{"compound": "trigonal Na₂PtC₂", "space_group": "P3̄m1, trigonal", "method": "r2SCAN meta-GGA", "CBM effective mass [m0]": 0.15}
{"compound": "PbSi2N4", "space_group": "I-42d", "method": "mBJ", "CBM effective mass [m0]": 0.30}
{"compound": "Hf2GeO6", "space_group": "P-3m1", "method": "r2SCAN meta-GGA", "remark": "doubtful", "CBM effective mass [m0]": 0.98}
{"compound": "tetragonal InGa₃Al₂P₆", "space_group": "P4̄m2, tetragonal", "method": "DFT-LDA", "CBM effective mass [m0]": 0.34}